First-principles data

| formula | space group | case | functional | remark | surface energy [J m⁻²] |
|---|---|---|---|---|---|
| Mg4Ti5GeO16 | No. 8 | (010) face | r²SCAN | - | 1.2 |
| La4As3 | No. 220 | (111) face | PBEsol | - | 1.1 |
| Sr2Bi2Se5 | No. 62 | (100) face | r2SCAN+rVV10 | - | 0.4 |
| Sr5P8 | No. 12 | (021) face | r²SCAN | - | 0.7 |
| Hg2NiTeO6 | No. 148 | (0001) face | r²SCAN | - | 0.8 |
| Sc2Mn3Co | No. 63 | (010) face | r²SCAN | - | 1.7 |
| LuB12 | Fm-3m | (331) surface | r²SCAN | - | 2.9 |
| Cd2GaBi5 | No. 8 | (11-1) face | r2SCAN+rVV10 | - | 0.5 |
| HfWRe | Imma | (121) surface | r²SCAN | - | 3.2 |
| In5SnSb3Te | No. 20 | (170) face | r2SCAN+rVV10 | perhaps lowered by a distortion | 0.6 |
| Ag2HgGeTeSe3 | P1 | (101) surface | r²SCAN | - | 0.2 |
| BaRhF5 | No. 15 | (10-2) face | r²SCAN | - | 0.4 |
| clinopyroxene CaNiGe2O6 | - | (22-1) face | r²SCAN | - | 1.1 |
| BiMoO4 | No. 33 | (011) face | r²SCAN | - | 0.6 |
| AlCl3 | No. 12 | (111) face | r²SCAN | - | 0.1 |
| Fe4Pd5 | No. 139 | (100) face | r²SCAN | - | 1.9 |
| UVC2 | No. 166 | (10-14) face | r²SCAN | - | 1.4 |
| Sc4Ni3Ir | No. 47 | (112) face, no spin | r²SCAN | - | 1.5 |
| SrPd3Zn2 | P6/mmm | (11-20) surface | r²SCAN | - | 1.2 |
| TlSeS2 | No. 1 | (102) face | r2SCAN+rVV10 | - | 0.2 |
| Cu8Si | I4/mmm | (301) surface | r²SCAN | - | 1.5 |
| CsDyBeTe3 | No. 63 | (130) face | r²SCAN | - | 0.2 |
| Cs6PdSn2 | No. 166 | (0001) face | r²SCAN | - | 0.1 |
| Nb7InGa24 | No. 123 | (001) face | r²SCAN | - | 1.1 |
| CuCdF4 | I4/mcm | (101) surface | r2SCAN+U+rVV10 | - | 0.8 |
| rhombohedral PrZnPO | - | (0001) face | r²SCAN | - | 0.5 |
| MgBeSn2As4 | No. 82 | (110) face | r2SCAN+rVV10 | - | 0.8 |
| RuB | P-6m2 | (11-22) surface | r2SCAN+rVV10 | - | 3.3 |
| Cr4Al | No. 87 | (001) face | r²SCAN | - | 2.3 |
| Pd8Au2Te | No. 12 | (20-1) face | r²SCAN | - | 1.3 |
| NbAu2 | P6/mmm | (11-20) surface | r²SCAN | - | 1.9 |
| ordered BeGe0.5Si0.5P2 | No. 82 | (101) face | r²SCAN | - | 1.2 |